PET-OMAD-S+D3(BJ) (machine-learned potential) gives ScAlTaVO8 (I-4) (remark: doubtful: the cell and its end members may not have kept one structure) a mixing enthalpy with respect to I-4 Sc2TaVO8 and I-4 Al2TaVO8 of 62.45 meV atom⁻¹.